Simulation summary

thermal ALD cycle MoF5 → purge → SiHCl3 → purge → H2 → purge for MoSi2 on Si-terminated MoSi2(112) of the tetragonal phase, doses: 10 Pa for 2 s then 100 Pa for 10 s then 100 Pa for 10 s, with 5 s purges | a mean-field microkinetic model on r2SCAN+rVV10//rev-vdW-DF2 (worse than guessing on published processes) (remark: this model missed its lab check; growth from the precursor alone may be false; saturation is unsure, as dense layers rebuild the surface; no growth of MoSi2; that may be false, as this functional puts deposition too far uphill; not yet steady; a gap in growth may be false, as a full layer can jam in the model) | net Mo growth per cycle (300 °C) 0.00 atoms/nm² | net Si growth per cycle (300 °C) -0.011 atoms/nm² | net Mo growth per cycle (400 °C) 0.00 atoms/nm² | net Si growth per cycle (400 °C) 0.00 atoms/nm²
BH3 adsorbed on the Co(0001) surface | rev-vdW-DF2 (remark: this method missed its lab check on binding energies) | harmonic free energy of adsorption at 10 Pa (200 °C) -1.15 eV | harmonic free energy of adsorption at 10 Pa (300 °C) -0.91 eV | harmonic free energy of adsorption at 10 Pa (400 °C) -0.66 eV
HfOsSi (Ima2), r2SCAN structure, axes c < a < b | PBEsol + Boltzmann transport with a constant relaxation time (remark: the same calculation in r2SCAN missed its lab check on Hall coefficients for a constant mean free path; so anisotropic that a polycrystal's value can lie far from the mean) | ordinary weak-field Hall coefficient at 295 K (negative if electron-like) (field along a) 6.23 ×10⁻¹⁰ m³/C | ordinary weak-field Hall coefficient at 295 K (negative if electron-like) (field along b) 5.25 ×10⁻¹⁰ m³/C | ordinary weak-field Hall coefficient at 295 K (negative if electron-like) (field along c) -1.89 ×10⁻¹⁰ m³/C | ordinary weak-field Hall coefficient at 295 K (negative if electron-like) (averaged over directions) 3.20 ×10⁻¹⁰ m³/C
O3 adsorbed on chlorinated monoclinic HfO2(-111), with 2.3 terminal Cl and 6.9 bridging Cl per nm², coverage 0.76 per nm², reacted: split into O2Cl (with Cl from the surface, unbound) and O (on Hf), 1 O-O bond opened | r2SCAN+rVV10 (remark: not checked against measurements; other products may be lower) | reactive adsorption energy from the gas (negative if exothermic) -0.48 eV
α-cristobalite SiO2(101) with 4.9 Si-H per nm², MoCl5 adsorbed, 1.63 nm² cell | r2SCAN+rVV10 | shortest distance from the molecule's Mo to the surface's O 3.57 Å | elongation of the molecule's most stretched Mo-Cl bond on adsorption 4 % | net Bader charge of the adsorbed molecule -0.01 e
gaseous AlH3(AsH3), name: (arsine)trihydridoaluminium | binary-encounter-Bethe (BEB) theory on Hartree-Fock orbitals with an ωB97M-V threshold (remark: not checked against measurements) | total electron-impact ionization cross section at 100 eV 8.81 Å² | total electron-impact ionization cross section at 200 eV 6.37 Å² | total electron-impact ionization cross section at 500 eV 3.48 Å² | total electron-impact ionization cross section at 1000 eV 2.05 Å²
gaseous SeF3, name: selenium trifluoride | ωB97M-V//ωB97X-D3(BJ) | Se 4p share of the orbital emptied by vertical ionization 66 % | F 2p share of the orbital emptied by vertical ionization 32 % | root-mean-square radius of the orbital emptied by vertical ionization 1.5 Å
Zn(C2H5)(acac)(ads) on Ru(0001), acac: acetylacetonate | r2SCAN+rVV10//rev-vdW-DF2 (remark: the same calculation in rev-vdW-DF2 missed its lab check on binding energies) | harmonic free energy of adsorption at 10 Pa (200 °C) -1.77 eV | harmonic free energy of adsorption at 10 Pa (300 °C) -1.44 eV | harmonic free energy of adsorption at 10 Pa (400 °C) -1.12 eV
Cu(111) (clean surface), surface Cu atom (bonded to 9 Cu, and to F of the adsorbate; 0.1 Å above the adsorbate-free surface's top heavy atom; one of 2 alike) beside intact adsorbed AlF3, coverage 1.14 per nm² | PBEsol ΔSCF on r2SCAN+rVV10 geometries (remark: its lab check passed, but had no case like this) | core-level Cu 2p3/2 binding energy (from the Fermi level, calibrated to one measured line) 932.49 eV | core-level Cu 2p3/2 binding-energy shift (relative to the substrate's own line) -0.32 eV
amorphous InGaZnO4, Ga atom (with a share of the trapped electrons; neighbours O at 1.89, 1.90 and 1.99 Å; nearest metal Zn at 2.58 Å; 1.32 Å from the defect) at an O vacancy (charge 0; the missing O was bonded to 2 Ga and 1 Zn; nearest metals Ga at 1.3 Å, Zn at 1.9 Å, Ga at 2.5 Å, Ga at 3.1 Å and Zn at 3.4 Å) | r²SCAN (remark: not checked against measurements; a learned potential made the glass; with the core hole its sign may differ) | initial-state Ga 1s binding-energy shift (relative to its element's mean in the defect-free film) -0.26 eV | initial-state Ga 1s binding-energy shift (relative to the same atom without the defect) -0.15 eV
SiH4 adsorbed on TiN(111) terminated by a complete O layer on the sites of the next N layer, coverage 1.08 per nm², intact | r2SCAN+rVV10 (remark: an idealized termination) | shortest nonbonded distance from adsorbate Si to surface O 3.07 Å | largest change in Si-H bond length on adsorption 0.002 Å
cubic gallium monophosphide, Si interstitial (Si_i), charge +2, no free-carrier scattering, 1e20 defects/cm³ | HSE06 (partly with r2SCAN force constants) + T-matrix and Boltzmann transport (remark: the same calculation in r2SCAN missed its lab check on dopants that give free carriers; the defect's scattering is probably a little low; from a small supercell, whose images affect the defect strongly) | lattice thermal conductivity at 200 K 86.2 W/(m K) | lattice thermal conductivity at 400 K 45.4 W/(m K) | lattice thermal conductivity at 600 K 31.4 W/(m K)
CH3CCH2* → CH2CCH2* + H* on the Si-terminated tetragonal WSi2(112) surface | RPBE//rev-vdW-DF2 (remark: not checked against measurements) | reaction energy (each species adsorbed separately) 0.20 eV
polar orthorhombic (Pca2_1) ZrO2, Y on 12.5% of cation sites, Ti on 6.25% of cation sites, compensating O vacancies on 3.12% of O sites, stress-free, one quasi-random Zr26Y4Ti2O62 cell, single domain, axis 1 the long one and 3 along the polarization as counted from fluorite | GGA-PBEsol (remark: not checked against measurements; the polar phase is strongly distorted) | elastic constant C44 66 GPa | elastic constant C55 60 GPa | elastic constant C66 79 GPa
zinc-blende cadmium(II) sulfide, O interstitial (O_i) | r2SCAN with HSE06 band edges (remark: a lower state may be missing) | highest stable charge 1 e
Al(hfac) adsorbed on Rh(211), hfac: hexafluoroacetylacetonate | RPBE//rev-vdW-DF2 (remark: the same calculation in rev-vdW-DF2 missed its lab check) | formation energy (against Al(s), H2O(g), CH4(g), HF(g) and H2(g)) 8.28 eV